Computed values

Task: estimate the r²SCAN+rVV10 result for a single H adatom on Pd(100) (remark: not checked against measurements; the slab's magnetism may be an artefact).
Answer: ΔE_ads from the free atom (negative = exothermic) -2.901 eV

Q: What does DFT (PBEsol) give for a single Cl adatom on the Rh(100) surface (remark: not checked against measurements)?
A: The ΔE_ads from the free atom (negative = exothermic) is -4.112 eV.

Task: estimate the rev-vdW-DF2 result for an isolated Ru atom adsorbed on the basal plane of single-layer 1T-PtS2 (remark: the same calculation in r2SCAN+rVV10 missed its lab check on metal adatoms; the adatom is metastable, as it's lower once it enters or rearranges the surface; functionals disagree on its spin).
Answer: ΔE_ads from the free atom (negative = exothermic) -3.851 eV

Task: estimate the r²SCAN+rVV10 result for a single Ge adatom on the Cu(111) surface (remark: not checked against measurements).
Answer: ΔE_ads from the free atom (negative = exothermic) -3.788 eV

Task: estimate the HSE06+D3(BJ)//r²SCAN+rVV10 result for a single Zn adatom on monolayer 1T-ZrS2 (remark: the same calculation in r2SCAN+rVV10 missed its lab check on metal adatoms; the program warned about an electronic state; may depend on the cell and k-mesh).
Answer: ΔE_ads from the free atom (negative = exothermic) -0.088 eV

Q: What does RPBE give for a single Ge adatom on the W(100) surface (remark: not checked against measurements)?
A: The ΔE_ads from the free atom (negative = exothermic) is -5.467 eV.

Q: What does RPBE give for a single Co adatom on the Mo(110) surface whose outermost layer is one-quarter Zn (remark: the same calculation in r2SCAN+rVV10 missed its lab check on metal adatoms; the added element's arrangement is assumed)?
A: The ΔE_ads from the free atom (negative = exothermic) is -3.804 eV.

Q: What does RPBE give for an isolated Ru atom on Ir(111) precovered with 1/4 monolayer of Cl (remark: the same calculation in r2SCAN+rVV10 missed its lab check on metal adatoms; a lower site may have been missed; the adatom is metastable, as it's lower once it enters or rearranges the surface; the added element's arrangement is assumed)?
A: The ΔE_ads from the free atom (negative = exothermic) is -5.462 eV.